Q: What does AM05 give for CaCu2S2 [I4/mmm, No. 139]?
A: The shear modulus (Hill average) is 19.71 GPa, the Young's modulus (Hill average) is 54.80 GPa, the elastic constant C11 is 153.5 GPa, the elastic constant C12 is 35.97 GPa and the elastic constant C13 is 53.21 GPa.

Task: estimate the MACE-MPA-0 (machine-learned potential) result for MnGaSe2I [P2/m, No. 10] (remark: not the ground state).
Answer: shear modulus (Hill average) 10.23 GPa, Young's modulus (Hill average) 27.85 GPa, Poisson's ratio (Hill average) 0.361, longitudinal speed of sound in a polycrystal 3.090 km/s, transverse speed of sound in a polycrystal 1.439 km/s and elastic Debye temperature 159.8 K